Calculated properties

According to RPBE on rescaled r2SCAN geometries, S at a vacancy trap site in W (space group Im-3m, No. 229) (S coordination: 9 W, incl. E_f(vacancy), S source: H2S, H2 released) (remark: not checked against measurements) has a solution energy E_sol excluding zero-point energy of 2.79 eV and a solution energy including r2SCAN zero-point energy of 2.70 eV.

At the r2SCAN ΔSCF level, a defect pair of a hydrogen interstitial and a germanium substitutional on aluminum (H_i–Ge_Al) in corundum (Al2O3) (charge -2, atom: Ge with 1 H at 1.54 Å and 6 O at 2.04 to 2.56 Å, part of the defect) (remark: such values missed their lab check) shows a Ge 2p BE shift referenced to the germanium-on-aluminum defect with charge +1 of -4.74 eV, an initial-state contribution to the Ge 2p core-level shift relative to substitutional Ge on the Al site in charge state +1 of -4.41 eV and a final-state component of the Ge 2p CLS (vs. Ge_Al with q = +1) of -0.33 eV.

According to transition-state theory on optB88-vdW//r2SCAN+rVV10, the reaction Hf(NEtMe)4 → Hf(NEtMe)3* + NEtMe* (with further changes of bonds; Hf(NEtMe)4 = tetrakis(ethylmethylamido)hafnium) on bare C54 TiSi2(001) surface (lateral cell area 1.57 nm², under 10 Pa of gas) (remark: r2SCAN+rVV10 missed its lab check on sticking probabilities; includes a rearrangement of the surface; its electronic state is in doubt; other bonds change too; the saddle may be that of another motion; the slab has a lower form) has a log10 of the first-order rate constant for reaction of the adsorbed species, in s⁻¹, at 250 °C of 8.9.

According to HSE06, a manganese substitutional on gallium (Mn_Ga) in GaN (charge -1, spin 5/2, about C3v symmetry, nucleus: Mn with 4 N at 2.07 to 2.08 Å, part of the defect and with the most spin) (remark: not checked against measurements) has a ⁵⁵Mn NQCC (eQV_zz/h) of 0.95 MHz.